Calculated properties

Q: What does HSE06 give for GeSi9 (space group Pbam) (no spin)?
A: The calculated electronic band gap is 1.39 eV.

Q: What does HSE06 give for Ba2P7Br (space group P21/m, no. 11)?
A: The calculated electronic band gap is 2.30 eV.

Q: What does HSE06 give for Ca3CdSe4 (space group Pm-3m)?
A: The calculated electronic band gap is 0.42 eV.

Task: estimate the r2SCAN result for ZnTiN2 (space group Pna21, no. 33).
Answer: calculated electronic band gap 2.69 eV

Task: estimate the HSE06 result for BeWN2 (space group R3m, no. 160).
Answer: calculated electronic band gap 1.88 eV

Task: estimate the HSEsol result for Ca2PdSn(SO4)6 (space group R3, no. 146).
Answer: calculated electronic band gap 3.03 eV

Task: estimate the HSE06 result for CsTaWN4 (space group P-3, no. 147).
Answer: calculated electronic band gap 2.88 eV

Q: What does HSE06 give for Cs2NaGdH4F2 (space group I4/mmm)?
A: The calculated electronic band gap is 3.41 eV.

Q: What does r²SCAN+rVV10 give for Cs2SnTe4 (space group P-1)?
A: The calculated electronic band gap is 1.07 eV.

Q: What does HSE06 give for Rb2ZnSiH6 (space group R-3m, no. 166)?
A: The calculated electronic band gap is 4.30 eV.

Q: What does r²SCAN+rVV10 give for MgIn2(P2S6)2 (space group P2)?
A: The calculated electronic band gap is 1.62 eV.

Task: estimate the HSE06 result for ZnP2Cl (space group P21/c, no. 14).
Answer: calculated electronic band gap 2.39 eV

Task: estimate the HSE06 result for LiGdHg14Be4Se20 (space group P1, no. 1).
Answer: calculated electronic band gap 1.03 eV

Task: estimate the DD-r²SCANH with spin-orbit coupling result for K2Cu2HfTe4 (space group P42/mcm, no. 132).
Answer: calculated electronic band gap 2.37 eV

Q: What does HSE06 with spin-orbit coupling give for CsMgBi (space group P63/mmc, no. 194)?
A: The calculated electronic band gap is 0.00 eV.

Q: What does HSE06 give for HfMo2O8 (space group R-3)?
A: The calculated electronic band gap is 5.12 eV.

Task: estimate the r²SCAN+rVV10 result for Ca3Cd2O5 (space group R-3m, no. 166).
Answer: calculated electronic band gap 2.77 eV

Q: What does HSE06 give for LaReO4(CO3) (space group Pca21)?
A: The calculated electronic band gap is 4.84 eV.

Task: estimate the r²SCAN+rVV10 result for VS (space group Pmmn, no. 59).
Answer: calculated electronic band gap 0.61 eV

Task: estimate the HSE06+D3 result for Cd2GeS4 (space group I-42m, no. 121).
Answer: calculated electronic band gap 3.21 eV

Q: What does r2SCAN give for Li7Sr4CuSi4O16 (space group P2, no. 3)?
A: The calculated electronic band gap is 2.74 eV.

Task: estimate the r²SCAN+rVV10 result for KAuIn2S4 (space group P-3m1).
Answer: calculated electronic band gap 1.88 eV

Q: What does optB86b-vdW give for NiV2F12 (space group R-3)?
A: The calculated electronic band gap is 1.04 eV.

Task: estimate the r2SCAN result for Ba3SnSi2O8 (space group P-3m1, no. 164).
Answer: calculated electronic band gap 3.22 eV